First-principles data

NiAs-type CrSb in P63/mmc, (11-20) surface, 4.0 Å film
functional: PBEsol
work function: 5.10 eV

rhombohedral Hg2PBr in R3m, no. 160, two-dimensional structure, 3 layers
functional: LDA
remark: doubtful
work function: 5.42 eV